Computed values

formula  system  functional  remark  mean bond length in cation plane 7 from the P+ surface [angstrom]  mean bond length in cation plane 8 from the P+ surface [angstrom]  mean bond length in cation plane 9 from the P+ surface [angstrom]  mean bond length in cation plane 10 from the P+ surface [angstrom]
free-standing Hf0.5Zr0.5O2 slab (parent phase: polar orthorhombic Pca21, orientation: (111), cation layers: 10)  polar axis c, Hf and Zr in alternate planes, with 1 × (F⁻ added on the positive face and O replaced by F on the negative face) per 45 Å² cell  r²SCAN+rVV10  not checked against measurements  2.139  2.139  2.139  2.115